DFT results

r2SCAN+rVV10 gives one CO molecule in amorphous phase of TiSi2O6 (at one cell's bottleneck, in a ring of 3 Ti, 4 Si and 7 O atoms, centred 2.13 Å from the nearest atom of the undisturbed glass, closest contact C to O 2.46 Å) (remark: not checked against measurements; a learned potential made the glass; counted from a lower form of the glass) an activation energy for diffusion, from the most stable site to the top of the easiest path through the glass of 1.53 eV.